LAK + Boltzmann transport with a constant mean free path run on Heusler Ni2ZrIn, cell and coordinates from the r²SCAN meta-GGA (remark: not checked against measurements) finished: transverse orbital magnetoresistance Δρ/ρ (averaged over three axes, with field times mean free path at 100 T nm) = 1.5 %, transverse orbital magnetoresistance Δρ/ρ (averaged over three axes, with field times mean free path at 1000 T nm) = 42 %, longitudinal orbital magnetoresistance Δρ/ρ (averaged over three axes, with field times mean free path at 100 T nm) = 1.0 %, longitudinal orbital magnetoresistance Δρ/ρ (averaged over three axes, with field times mean free path at 1000 T nm) = 15 %
optB88-vdW//rev-vdW-DF2 run on reaction W(CH3)* + O* → W(CH2)* + OH* on the W(110) surface (remark: the same calculation in rev-vdW-DF2 missed its lab check) finished: activation barrier from the separately adsorbed reactants = 1.44 eV
r2SCAN on r2SCAN+rVV10 geometries run on OH-terminated amorphous InGaZnO4 (6.9 OH nm⁻²), surface O atom (bonded to H and Zn, and to Si of the adsorbate; donating an H bond to O; 0.1 Å above the adsorbate-free surface's top heavy atom) beside reacted SiH2I2 (split into SiH2 (on O), I (on Zn) and I (on In)), 0.86 nm⁻² coverage (remark: one small patch, and a learned potential made the glass; the surface is metastable, as it has a lower form; other products may be lower) finished: Bader charge of O (ground state) = -1.49 e, Bader charge of O (with the core hole, counting its charge) = -0.89 e
r2SCAN on HSE06 geometries run on Si, substitutional N atom adjacent to a substitutional Au atom, charge -1, spin 1/2, about Cs symmetry, nucleus: Si with 4 Si at 2.31 to 2.36 Å, 3.83 Å from the atom with the most spin, mean of 2 alike (remark: the isotropic part lacks core polarization) finished: isotropic ²⁹Si hyperfine coupling a = -22.7 MHz, axial ²⁹Si hyperfine coupling b (A∥ = a + 2b) = -2.71 MHz
binary-encounter-Bethe (BEB) theory on Hartree-Fock orbitals with an ωB97M-V threshold run on gaseous Ni(dmap), name: (1-dimethylamino-2-propoxo)nickel (remark: not checked against measurements; Hartree-Fock's electronic state may differ from DFT's) finished: total electron-impact ionization cross section at 8 eV = 0.377 Å², total electron-impact ionization cross section at 10 eV = 0.872 Å², total electron-impact ionization cross section at 12 eV = 1.50 Å², total electron-impact ionization cross section at 15 eV = 2.81 Å², total electron-impact ionization cross section at 20 eV = 6.13 Å², total electron-impact ionization cross section at 30 eV = 11.6 Å²
HSE06 run on chlorine-for-sulfur substitution paired with a neighbouring sulfur vacancy within the same sulfur sublayer of free-standing 1L 2H-WS2 finished: most stable charge with Fermi level in mid gap = 0.00 e, highest stable charge = 1 e, lowest stable charge = -1 e
harmonic transition-state theory on r2SCAN+rVV10//rev-vdW-DF2 run on N–O bond cleavage in adsorbed NO, leaving N* and O*, on tetragonal MoSi2(112) with Si termination (remark: the same calculation in rev-vdW-DF2 missed its lab check on barriers; the surface itself rearranges) finished: log10 of the forward rate constant in s⁻¹ (200 °C) = 11.3, log10 of the forward rate constant in s⁻¹ (300 °C) = 11.7, log10 of the forward rate constant in s⁻¹ (400 °C) = 11.9, log10 of the backward rate constant in s⁻¹ (300 °C, per site at unit coverages) = -13.2
harmonic transition-state theory on RPBE//rev-vdW-DF2 run on Ti(CH3)(NH2)Cl3* → Ti(CH3)(NH)Cl3* + H* on N/Ti-terminated TiN(100) finished: log10 of the forward rate constant in s⁻¹ (200 °C) = -0.8, log10 of the forward rate constant in s⁻¹ (300 °C) = 1.6, log10 of the forward rate constant in s⁻¹ (400 °C) = 3.3, log10 of the backward rate constant in s⁻¹ (300 °C, per site at unit coverages) = 6.9
PBE0-D3(BJ)//ωB97X-D3(BJ) run on the gas-phase dissociative electron attachment e⁻ + Al(NMe2) → Al⁻ + NMe2 (remark: not checked against measurements) finished: thermochemical threshold energy at 0 K = 3.09 eV
r²SCAN run on symmetric Σ17 (530) tilt boundary about [001] in diamond-structured C (remark: not checked against measurements) finished: work of separation to the crystal's plain, relaxed faces = 7.88 J/m², work of cleaving the perfect crystal on the boundary's planes = 11.75 J/m²
r²SCAN run on HfO2 (space group Pca2_1, No. 29), Ta-on-Hf substitution, lowest-energy configuration for each charge state (remark: not checked against measurements) finished: relaxation volume (charge +1, Fermi level at the valence band top) = -3.3 Å³, relaxation volume (charge +1, Fermi level at the conduction band bottom) = -1.5 Å³, slope of the formation energy with tensile biaxial strain in the (001) plane (charge +1, Fermi level at the valence band top) = 54 meV/%, slope of the formation energy with tensile strain under uniaxial stress along [100] (charge +1, Fermi level at the valence band top) = -10 meV/%
r2SCAN+SOC + Boltzmann transport with a constant mean free path run on CaPdIn2 (space group Cmcm), r2SCAN structure, axes a < c < b (remark: the same calculation in r2SCAN missed its lab check) finished: apparent carrier density from the size of the mean Hall coefficient at 295 K = 9.65 ×10²² cm⁻³, Hall mobility at 295 K per nm of mean free path = 0.402 cm²/(V s)